Q: What does MACE-MPA-0 (machine-learned potential) give for ordered In0.8Al0.2P0.8Sb0.2 (R3m, No. 160)?
A: The formation enthalpy is -0.2 eV/atom.

Task: estimate the evGW@r2SCAN result for Ba3In2As2P2 (Cm) (+1.5% biaxial strain in the (001) plane, other dimensions held).
Answer: computed energy band gap 0.8 eV

Task: estimate the DFT (r2SCAN) result for Ta3Nb4Fe (P4/mmm, No. 123) (ferromagnetic) (remark: doubtful: it includes the strain energy of another functional's geometry).
Answer: formation enthalpy 0.0 eV/atom

Task: estimate the DFT (r2SCAN) result for MnCu5As (P4/mmm, No. 123) (at p = 10 GPa).
Answer: N(E) within ~0.2 eV of E_F 0.432 states/eV per atom, spin polarization near E_F -19.22 % and largest on-site spin moment 3.978 μ_B